{"formula": "monoclinic HfO2", "sg": "P2_1/c, monoclinic", "case": "nitrogen–tantalum complex (N_O–Ta_Hf), on the O site with 3 Hf neighbours at a mean 2.08 Å, net spin 1 μB at charge +3 and 0 μB at charge +2, in a metastable form at charge +3", "xc": "HSE06", "remark": "one charge is never the lowest (negative U); the pair isn't bound at some charges; such values missed their lab check", "luminescence band width at 0 K for capture of an electron by the defect with charge +3 [eV]": 0.57}
{"formula": "shorted metal-ferroelectric-metal structure of Pca2_1 ZrO2(111) with Ru(0001) as top and bottom electrodes", "case": "6 cation planes thick, hcp Ru strained to fit the film, abrupt single-domain model, polarization counted from cubic fluorite, with 1/2 O added and 1/2 H added for each outermost cation at its top interface, polarized away from the top interface, at the interface that the polarization points away from", "xc": "r²SCAN+rVV10", "remark": "not checked against measurements", "areal density of O-H bonds [per nm²]": 2.2, "shortest length of O-H bonds [Å]": 1.00, "mean length of O-H bonds [Å]": 1.00}
{"formula": "unsupported 8-cation-layer (011) slab cleaved from ferroelectric o-Hf0.5Zr0.5O2 (Pca21)", "case": "polar axis c, Hf and Zr in alternate planes, with 2 H2O taken up on each face and 1 × (H⁺ taken off on the positive face and H⁺ added on the negative face) per 37 Å² cell", "xc": "r²SCAN+rVV10", "remark": "not checked against measurements; the bare film is only metastable; sensitive to the arrangement of H", "change in ionization potential relative to the bare film (from the bulk VBM, averaged over both surfaces) [eV]": 0.53}
{"formula": "elementary step cyclo[CH(CH3)CH2CH2CH2CH2]* → cyclo[C(CH3)CH2CH2CH2CH2]* + H* on the Rh(100) surface", "xc": "RPBE//rev-vdW-DF2", "TS energy vs. gas-phase reactant [eV]": 1.34}